Task: estimate the TASK result for a near-interface indium vacancy in the Al₂O₃/As-terminated In₀.₅Ga₀.₅As(001) stack (5.4 Å toward the In₀.₅Ga₀.₅As interior from interface 2, at the lower, As-terminated (001) face of In₀.₅Ga₀.₅As against Al₂O₃, 4 As neighbour shell) (remark: one site in one model; the defect moves or rebonds away from this site; the same calculation in HSE06 missed its lab check).
Answer: transition level above valence band of In0.5Ga0.5As (+1/-1) 0.11 eV

Q: What does HSE06 give for a P vacancy near the interface of pseudomorphic In0.5Ga0.5As on InP(001) (2.3 Å into the InP from interface 1) (remark: one site in one model; a metastable level; this method missed its lab check)?
A: The transition level above valence band of In0.5Ga0.5As (0/-1) is 0.51 eV.